DFT results

According to GGA-PBEsol, MgZnTe2 (R3m) has a cell volume per atom of 30.5 Å³ per atom.
According to BEEF-vdW, Mo2RuNi (P4/mmm) has a lowest q = 0 optical phonon frequency ν_opt (minus sign if imaginary) of 137.9 cm-1.
According to optB88-vdW, ilmenite ZnSnO3 (+3.6% uniaxial strain along [0001]) has a cell volume per atom of 12.0 Å³ per atom.
At the SevenNet-0 (machine-learned potential) level, Hg3Cd2Se5 (R3m) (remark: without LO-TO splitting) shows a highest optical phonon frequency at Γ of 171 cm-1.
At the GGA-PBEsol level, GeCu2O4 (Fddd) (remark: doubtful: it relaxed to a cell whose proportions differ from the given one's by over 8%) shows a lowest q = 0 optical phonon frequency ν_opt (minus sign if imaginary) of 96.10 cm-1.
At the EAM (force field) level, Pt8NiPd (P4/m) (-0.8% biaxial strain in the (001) plane) shows a lowest q = 0 optical phonon frequency ν_opt (minus sign if imaginary) of 82.10 cm-1.
According to r²SCAN, HgGa2S2Se2 (C2) (at 1 GPa) (remark: doubtful: two programs disagree under PBEsol) has a shortest bond length from Ga to its first coordination sphere of 2.283 angstrom.
According to GGA-PBEsol, Au2Cu (I4/mmm) has a DOS within ~0.2 eV of E_F of 0.269 states/eV per atom, a mean Fermi velocity ⟨v_F⟩ of 10.50 10⁵ m/s, an intraband plasma frequency ω_p (isotropic average) of 8.158 eV, a basal-plane Drude plasma energy ħω_p of 8.151 eV, a free-carrier plasma energy in the c direction of 8.172 eV and a bulk resistivity × MFP, directional mean of 8.624 10⁻¹⁶ Ω m².
At the GGA-PBEsol level, Ti6GaC (R-3) shows a K_0 of 128 GPa.
At the OFR2 level, MgZnSiO4 (Cmc21) shows a calculated VBM–CBM gap of 3.17 eV.
According to GGA-PBEsol, TiAgCu (I4mm) (on the lattice of ZrAgCu) has a DOS within ~0.2 eV of E_F of 0.637 states/eV per atom, a mean Fermi velocity ⟨v_F⟩ of 2.445 10⁵ m/s, a spin polarization near E_F of 15.78 %, a maximum local spin moment of 0.374 Bohr magnetons, an intraband plasma frequency ω_p (isotropic average) of 2.754 eV and a basal-plane Drude plasma energy ħω_p of 2.976 eV.
At the r2SCAN-L level, Rh2CuAl (P4/mmm) shows a DOS within ~0.2 eV of E_F of 0.997 states/eV per atom and a mean Fermi velocity ⟨v_F⟩ of 2.830 10⁵ m/s.